First-principles data

transition state of the gas-phase silylation Ni(CH2CHCH2)Cp + Si2Cl6 → Ni(SiCl3)Cp + SiCl3CH2CHCH2, reaction in the triplet state | ωB97X-D3(BJ) | r_Ni–C (breaking bond) 2.37 Å | order of the breaking nickel-carbon bond from Mayer analysis 0.64 | silicon–silicon separation in the breaking bond 2.77 Å | breaking Si···Si Mayer bond order 0.50 | interatomic distance R(Ni-Si) of the incipient bond 3.40 Å | Mayer bond order of the forming Ni-Si bond 0.05